| compound | case | functional | remark | pair potential V(r) at r = 1 Å [eV] |
|---|---|---|---|---|
| isolated Re⁰–Os⁰ atom pair | lowest electronic state found, relative to the separate atoms | scalar-relativistic LDA | not checked against measurements | 279.8 |
| an isolated pair of neutral Os and Ir atoms | lowest electronic state found, relative to the separate atoms | scalar-relativistic PBE0 | not checked against measurements | 299.2 |